Calculated properties

Within r²SCAN, a Mo atom (bonded to 1 N at 1.90 Å and 10 Mo at 2.59 to 3.36 Å; bonded to the added N; in the electrode's outer plane) at N on O's site (1.7 Å into the monoclinic HfO2(010) from the electrode's outer plane) in a stack of monoclinic-phase HfO$_{2}$(010) capacitor with Mo(110) electrodes and 5.6 excess O atoms per nm² (remark: one small model of the interface) is found to have a Bader charge of Mo (ground state) of 0.41 e.